| formula | space group | case | method | remark | result |
|---|---|---|---|---|---|
| Mo2C | Pbcn | Ni migration by the vacancy mechanism, on Mo's site, paired with a vacancy of Mo, axes a < c < b | HSE06 on r²SCAN geometries | not checked against measurements; a lower path may be missing; a hybrid on so coarse a k-mesh is unreliable in a metal; activation energies built on it missed their lab check | migration energy along [001] 3.14 eV |
| EtI adsorbed on TiN(111), with a full layer of O in the places of the next N | - | molecular adsorption, coverage 1.08 nm⁻² | vdW-DF2 | not checked against measurements; an idealized termination | adsorption energy E_ads (negative = exothermic) -0.38 eV |
| Y-doped polar orthorhombic Hf0.5Zr0.5O2 (Pca2₁) with Y on 6.25% of cation sites and charge-compensating vacancies on 1.56% of O sites | - | (001) epitaxial film, biaxial strain of -1%, alloy modelled by one Hf15Zr15Y2O63 SQS, spatially uniform switching by oxygen transit through the metal planes, via Pbcm | DFT (PBEsol) | not checked against measurements | activation barrier for ferroelectric switching 148.4 meV per formula unit; total energy change on polarization reversal with the dopant configuration frozen 2.9 meV per formula unit; ferroelectric polarization Ps along c, half of the total reversal 2P_s 66.2 μC/cm2 |
| SiH3 adsorbed on Rh(111) precovered with 4.0 Cl per nm² | - | 1.01 nm² cell | rev-vdW-DF2 | this method missed its lab check on clean surfaces; an adsorbed state may be short-lived | formation energy relative to SiH4(g) and H2(g) -1.94 eV |
| (111)-oriented CoSi2 with a bare surface ending in the atomic planes Si, Co, Si | - | surface Si atom (bonded to 4 Co and 2 Si, and to N of the adsorbate; 1.3 Å below the adsorbate-free surface's top heavy atom) beside reacted NF3 (split into N (on Co and Si) and 3 × F (on Si)), surface concentration Γ = 0.91 nm⁻² | r²SCAN+rVV10 | other products may be lower | smallest bond length d(Si–Co) 2.17 Å; maximum bond distance r_max(Si–Co) 2.31 Å; r(Si-Si) 2.54 Å; Si–N bond length to the adsorbate 1.78 Å |
| dissociative electron attachment to gas-phase SiClBr2I yielding Cl⁻ and SiBr2I | - | - | ωB97M-V//ωB97X-D3(BJ) | not checked against measurements | thermochemical onset at 0 K 0.91 eV |
| Si(110) covered by a monolayer of hydrogen (one atom bound to each uppermost Si) | - | reaction Si-H* + SiHCl3 → Si-SiCl3* + H2, supercell area of 1.25 nm² | r²SCAN+rVV10 | this method missed its lab check on barriers | energy barrier with respect to the adsorbed state 2.51 eV; transition-state energy relative to the separated reactants 2.22 eV |
| Ta5Sb4 | I4/m | r2SCAN lattice parameters and atomic positions | PBEsol + Boltzmann transport with a constant mean free path | the same calculation in r2SCAN missed its lab check | effective carrier density derived from the magnitude of the averaged Hall coefficient at 295 K 1.56 ×10²² cm⁻³; 295 K Hall mobility per nm of MFP 1.63 cm2/V·s |
| beta-Si3N4 | - | Os atom occupying a Si lattice site, spin magnetic moments of 1 and 2 μB in charge states -3 and -4, respectively | HSE06 hybrid DFT | one charge is never the lowest (negative U); the spin is unsure; an unsure charge correction; such barriers missed their lab check, and real ones can be far lower | classical electron-capture energy barrier from the crossing of the configuration-coordinate curves, initial charge -3 0.00 eV; activation barrier for capture of an electron at charge -3, Marcus model 0.00 eV |
| amorphous InGaZnO4 quenched at 3 K/ps | - | Ga atom (bonded to 4 O; 2.56 Å from the defect) at interstitial H (charge +1; as a hydroxyl; nearest metals Ga at 2.3 Å, Zn at 2.4 Å, Zn at 2.5 Å, Ga at 2.6 Å and Zn at 3.2 Å) | r2SCAN meta-GGA | such values missed their lab check; a learned potential made the glass | ⁷¹Ga QCC (C_Q) 30.9 MHz; EFG tensor asymmetry 0.83 |
| HfZrO4 | P-1 | S on O's site, an ordered alloy, on the 2i site with 1 Hf + 2 Zr + 1 O neighbours at a mean 2.20 Å, with the pure elements as reservoirs | rev-vdW-DF2 with HSE06 band edges | not checked against measurements | defect formation energy with EF halfway between the VBM and CBM 4.89 eV; most stable charge state with the Fermi level at midgap 0.00 e |
| unsupported 5-cation-layer (111) slab cleaved from ferroelectric o-HfO2 (Pca21) | - | polarization along c, chlorine substituted for oxygen 2:1 on both surfaces, 1 O replaced per surface per 45 Å² cell | r²SCAN+rVV10 | not checked against measurements | fraction of the bulk polar displacement present at the slab centre, along the bulk polar direction 71 %; abs. IP polar displacement, cations vs. anions, film center 0.205 Å; surface-normal component of the polar displacement at mid-thickness (cations vs. anions, toward the positive face) 0.063 Å |